When ordered Zr0.5Ti1.5Mn [P4/mmm] is calculated with HSE, the bulk modulus is 142 GPa. We ran PET-OMat-S (machine-learned potential) on Ga3 Rh4 Sc1 [R-3m] (remark: without LO-TO splitting) and found that its ω_max(Γ) is 258 cm^-1. We ran mBEEF on Cu(Pd) in Mg1 Pd2 Pt1 [P4/mmm] (1 of 16 replaced) (remark: doubtful: it includes the strain energy of another functional's geometry) and found that its substitution energy E_sub is 0.13 eV. We ran r²SCAN on the Ba1 Ir1 O6 Sc1(11-20) surface [P312] (film 10.6 angstroms in thickness) and found that its largest atomic spin magnetic moment is 1.252 μ_B. When Al1 V3 W2 [P4/mmm] is calculated with GGA-PBEsol (remark: without LO-TO splitting), the ω_max(Γ) is 354 cm^-1. We ran GGA-PBEsol on the Mg2 O4 Si1(0 1 0) surface [Fddd] (film 9.3 angstroms in thickness) and found that its conduction band minimum below the vacuum level is 3.61 eV. We ran TM on Co1 Ge2 Ni7 Si2 [Pm] and found that its electronic density of states near the Fermi level (within about 0.4 eV) is 0.461 states/eV per atom. We ran WC on Bi1 K2 Na1 [P63/mmc] and found that its calculated highest occupied to lowest unoccupied eigenvalue gap is 0.000 eV. We ran optPBE-vdW on the (11-20) surface of Cd3ZnSTe3 [R3m] (6.6 Å film) (remark: doubtful: it includes the strain energy of another functional's geometry) and found that its surface formation energy is 0.34 J/m². When Va(O)^0 (next to 1 Mo and 1 V) in Mo1 O10 Ti1 V2 [P4] (supercell size: 28 atoms, reference: pure elements) is calculated with HSE (remark: doubtful: it includes the strain energy of another functional's geometry), the defect formation energy is 3.74 eV. When ordered Zr0.5Ti0.5NbN2 [P3m1] is calculated with r²SCAN, the ΔEf is -1.56 eV/atom. We ran HSE on Hf2GaC [R-3m] and found that its calculated band-gap energy is 0.00 eV.